Simulation summary

With DFT (r2SCAN), we obtain for the (201) surface plane of MnRhB (manganese rhodium boride) in Pnma, orthorhombic an electron work function of 4.39 eV.
Calculations on the (211) surface plane of intermetallic TaMnCo2 in Fm-3m, cubic with DFT (r2SCAN) yield an electron work function of 4.09 eV.
With DFT (r2SCAN), we obtain for the (11-21) surface plane of intermetallic Sc2Au4ZnAl in P-3m1, trigonal an electron work function of 4.16 eV.
Calculations on the (11-22) surface plane of MgVMo3N6 (magnesium vanadium molybdenum nitride) in P-6c2, hexagonal with DFT (PBEsol) yield an electron work function of 4.50 eV.